Calculations on orthorhombic Lu₂TiO₅ (Ama2) with HSE yield a theoretical band gap of 4.90 eV.

With r²SCAN, we obtain for a (001) slab of monoclinic Sc₂Ti₃Si₄ (P2₁/c) a surface energy of 2.02 J/m2.